First-principles data

r²SCAN on HSE06 geometries predicts that an oxygen interstitial defect (Oᵢ) in 4H-SiC (4H polytype, charge +1, spin 1/2, about Cs symmetry, nucleus: Si with 4 C at 1.86 to 1.89 Å, 4.41 Å from the atom with the most spin, mean of 2 alike) has a net spin on the atom (in its Voronoi cell) of 0.008 electrons.
r²SCAN on HSE06 geometries predicts that Si on Hf's site next to a vacancy of O in monoclinic HfO2 (P21/c) (charge -1, spin 1/2, on the O site with 3 Hf at a mean 2.08 Å, about C1 symmetry, nucleus: Hf with 6 O at 2.02 to 2.27 Å and 1 Si at 2.75 Å, 2.75 Å from the atom with the most spin) has a net spin on the atom (in its Voronoi cell) of 0.143 electrons.
HSE06 hybrid DFT gives Au on Si's site in alpha-quartz SiO2 (P3221) (charge 0, spin 1/2, about C1 symmetry, nucleus: Si with 4 O at 1.60 to 1.65 Å, 1.65 Å from the atom with the most spin) a net spin on the atom (in its Voronoi cell) of -0.003 electrons, a net s spin on the atom (in its PAW sphere) of -0.002 electrons, a net p spin on the atom (in its PAW sphere) of -0.005 electrons and a net d spin on the atom (in its PAW sphere) of 0.001 electrons.
PBEsol on HSE06 geometries predicts that an iron interstitial defect (Feᵢ) in β-Si₃N₄ (P6₃/m) (charge 0, spin 1, about S6 symmetry, nucleus: Si with 4 N at 1.73 to 1.75 Å, 2.77 Å from the atom with the most spin, mean of 6 alike) has a net spin on the atom (in its Voronoi cell) of -0.014 electrons.
DD-PBE0 on HSE06 geometries gives a substitutional beryllium atom (Be_Si) in diamond cubic Si (charge -1, spin 1/2, about C3v symmetry, nucleus: Si with 3 Si at 2.36 Å and 1 Be at 2.37 Å, with the most spin) (remark: probably depends on the cell's size) a net spin on the atom (in its Voronoi cell) of 0.155 electrons.
HSE06 hybrid DFT gives a vacancy of O next to a vacancy of Zr in HfZrO4 (Pc) (polar orthorhombic phase, Hf and Zr in alternate (001) planes, charge -3, spin 1/2, on the O site with 1 Hf and 2 Zr at a mean 2.11 Å, about C1 symmetry, nucleus: Hf with 7 O at 2.04 to 2.25 Å, 6.07 Å from the atom with the most spin) a net spin on the atom (in its Voronoi cell) of 0.002 electrons and a net d spin on the atom (in its PAW sphere) of 0.001 electrons.
r²SCAN on HSE06 geometries gives the carbon-carbon pair (Cᵢ–Cᵢ) in cubic C (Fd3̄m) (charge +1, spin 1/2, about C2h symmetry, nucleus: C with 4 C at 1.41 to 1.60 Å, 1.98 Å from the atom with the most spin, mean of 2 alike) a net spin on the atom (in its Voronoi cell) of 0.021 electrons.
DD-PBE0 on HSE06 geometries gives a gallium–phosphorus divacancy (Va_Ga–Va_P) in zinc-blende GaP (F4̄3m) (charge -3, spin 1/2, about Cs symmetry, nucleus: Ga with 4 P at 2.35 to 2.37 Å, 3.98 Å from the atom with the most spin) a net spin on the atom (in its Voronoi cell) of 0.025 electrons.
r²SCAN on HSE06 geometries predicts that a germanium–silicon divacancy (Va_Ge–Va_Si) in zinc-blende Si₀.₅Ge₀.₅ (an ordered alloy, charge -1, spin 1/2, about C1 symmetry, nucleus: Si with 4 Ge at 2.39 to 2.43 Å, 5.88 Å from the atom with the most spin) (remark: the ground state is unsure; sensitive to the k-mesh) has a net spin on the atom (in its Voronoi cell) of 0.056 electrons.
DD-PBE0 on HSE06 geometries gives a vacant silicon site (Va_Si) in zircon-type ZrSiO₄ (charge -1, spin 1/2, about C1 symmetry, nucleus: Si with 4 O at 1.62 to 1.63 Å, 2.94 Å from the atom with the most spin) (remark: the state is in doubt) a net spin on the atom (in its Voronoi cell) of 0.000 electrons.
DD-PBE0 on HSE06 geometries predicts that the fluorine-vacancy pair (F_O–Va_N) in sinoite (Si₂N₂O) (charge +1, spin 1/2, about C1 symmetry, nucleus: Si with 1 O at 1.62 Å and 3 N at 1.71 to 1.72 Å, 2.92 Å from the atom with the most spin) (remark: this charge is never the stable one) has a net spin on the atom (in its Voronoi cell) of 0.008 electrons.